DFT results

Xe in P6_3/mmc, at 6 GPa by HSE06+D3 → mean electron mass 0.46 electron masses
TiTa2Ge6 in C222, uniaxially strained by +2.4% along [001] by revTPSS → density of states within about 0.2 eV of the Fermi level 0.275 states/eV per atom
ordered HgSn0.5Si0.5P2 in I-4, in the unit cell of Hg2GeSiP4 by HSE06 → theoretical band gap 1.67 eV
ordered In0.25Al0.5Ga0.25Sb0.75As0.25 in Pm, biaxially strained by +1% in the (001) plane by HSE06 → theoretical band gap 0.19 eV